crystal, space group, case, theory, result
Co3Ni3PdZn, P4mm, -1% (110) biaxial strain, CHGNet 0.3.0 (machine-learned potential), ΔE vs. the undeformed cell 1.066 meV/atom; avg. in-plane stress (+ = tension) -1.416 GPa
RuCo3NiSi10, Cm, under an applied pressure of 12 GPa, GFN1-xTB (tight binding), volume per atom 13.4 Å³ per atom